Computed values

Q: What does r2SCAN-L give for the (110) surface of AlVO4 (Cmcm) (9.1 Å film) (remark: doubtful: it includes the strain energy of another functional's geometry)?
A: The surface energy is 1.48 J/m2.

Task: estimate the BLYP result for the (100) face of HfTi2C (hafnium titanium carbide) (Cmmm) (11.4 Å film) (remark: doubtful: it includes the strain energy of another functional's geometry).
Answer: surface energy 1.58 J/m2